We ran r²SCAN on Cl substituting for Al at the Σ5 (210)[001] symmetric tilt grain boundary in L12 Al3Sc (0.89 solute atoms per nm²) and found that its min. Cl-Al interatomic distance, d_min is 2.29 Å, its min. Cl-Sc interatomic distance, d_min is 2.74 Å and its expansion normal to the boundary relative to the clean boundary is 0.06 Å.